Calculated properties

Within DFT (r2SCAN), an Al vacancy near the interface of SiO2 on the polar faces of Al0.25Ga0.75N (1.4 Å into the Al0.25Ga0.75N from interface 2, the N face, (000-1), of Al0.25Ga0.75N against SiO2, at a site bonded to 4 N) (remark: one site in one model; a metastable level in HSE06; the defect moves or rebonds away from this site; includes a wider rearrangement of the stack; the same calculation in HSE06 missed its lab check) is found to have a +1/-1 trap level above the Al0.25Ga0.75N valence band edge of 1.22 eV.